Calculated properties

LiRhSe2 (P-3m1) by EV93 (remark: doubtful) -> average electron effective mass 0.33 m_0